DFT results

PBEsol gives V₄TiNbGa₄ (space group P4/m, No. 83) a formation energy of -0.24 eV/atom.
r2SCAN+SOC gives a neutral Cu vacancy in Hf4RhCu (space group P4/mmm) (24-atom cell, from the pure elements) (remark: doubtful: it includes the strain energy of another functional's geometry) a formation energy of 1.46 eV.
HSE12 predicts that a Mo atom occupying a Ru lattice site (Mo_Ru) (site 1 of 2) in Ba₄LaRu₃O₁₂ (space group R3̄m, No. 166) (1 in 6) (remark: not the ground state) has a net spin moment of the cell of 8.005 μB and a largest spin moment on one atom of 1.387 μB.
vdW-DF-C09 predicts that Se substituting for Bi in Bi2Si3O9 (space group P63/m) (1 in 4) (remark: doubtful: it includes the strain energy of another functional's geometry) has a substitution energy of 5.40 eV.
HSEsol gives WMoSi₂(110) surface (space group P4mm, No. 99) (11.2 Å film) a calculated band gap of 0.00 eV.
HSE06 predicts that a neutral Se monovacancy (V_Se) (4-fold site) in Co₄InSe₈ (space group F4̄3m, No. 216) (26-atom cell, from the pure elements) (remark: doubtful: it includes the strain energy of another functional's geometry) has a formation energy of 2.10 eV.
optPBE-vdW predicts that Au₂HgSiSTe₃ (space group Cm, No. 8) (remark: doubtful) has a mean electron effective mass of 0.23 m_e.
BEEF-vdW predicts that CuAgMnSiS₄ (space group I4̄, No. 82) has a volume of 20.5 Å³/atom.